DFT results

The point defect Ga(Ge) in Ge₄Se₃S in P1̄, triclinic (an ordered alloy, on the 2i site with 1 S + 2 Se neighbours at a mean 2.53 Å) was studied in r2SCAN+rVV10, where its distance from the Ga atom to its nearest neighbour, S (charge +1) equals 2.26 Å, its displacement of the Ga atom from the lattice site (charge +1) equals 0.69 Å, its distance from the Ga atom to its nearest neighbour, S (charge 0) equals 2.45 Å and its displacement of the Ga atom from the lattice site (charge 0) equals 0.10 Å.